PBEsol on HSE06 geometries run on orthorhombic HfO2 (#29), Ti atom occupying a Hf lattice site, charge -2, spin 1, about C1 symmetry, nucleus: O with 3 Hf at 2.11 to 2.17 Å and 1 Ti at 2.19 Å, 2.19 Å from the atom with the most spin (remark: the electron may be partly the host's own) finished: isotropic hyperfine parameter a for ¹⁷O = 2.34 MHz, A_dip(¹⁷O) (A∥ = A_iso + 2A_dip) = 0.67 MHz, electric quadrupole interaction constant eQV_zz/h of O-17 = -1.13 MHz, Voronoi spin population of the atom = 0.031 electrons
PBEsol on HSE06 geometries run on HfZrO4 (Pc), Sc on Hf's site next to interstitial H, polar orthorhombic phase, Hf and Zr in alternate (001) planes, charge +1, spin 1/2, about C1 symmetry, nucleus: O with 2 Zr at 2.04 to 2.14 Å and 1 Hf at 2.15 Å, 2.77 Å from the atom with the most spin finished: isotropic hyperfine parameter a for ¹⁷O = -3.28 MHz, A_dip(¹⁷O) (A∥ = A_iso + 2A_dip) = -4.52 MHz, electric quadrupole interaction constant eQV_zz/h of O-17 = 1.85 MHz, Voronoi spin population of the atom = 0.027 electrons
DD-PBE0 on HSE06 geometries run on alpha-Al2O3 (R-3c), Zn on Al's site next to Zr on Al's site, charge -1, spin 1/2, about C1 symmetry, nucleus: O with 3 Al at 1.82 to 1.94 Å and 1 Zr at 2.09 Å, 2.09 Å from the atom with the most spin finished: isotropic hyperfine parameter a for ¹⁷O = 1.21 MHz, A_dip(¹⁷O) (A∥ = A_iso + 2A_dip) = -5.06 MHz, electric quadrupole interaction constant eQV_zz/h of O-17 = -2.71 MHz, Voronoi spin population of the atom = 0.061 electrons
DD-PBE0 on HSE06 geometries run on monoclinic ZrO2 (#14), Nb–vacancy defect pair (Nb_Zr–V_O), charge +2, spin 1/2, on the O site with 3 Zr at a mean 2.09 Å, about C1 symmetry, nucleus: O with 1 Nb at 1.93 Å and 2 Zr at 2.18 to 2.24 Å, 1.93 Å from the atom with the most spin finished: isotropic hyperfine parameter a for ¹⁷O = 2.92 MHz, A_dip(¹⁷O) (A∥ = A_iso + 2A_dip) = -3.08 MHz, Voronoi spin population of the atom = 0.017 electrons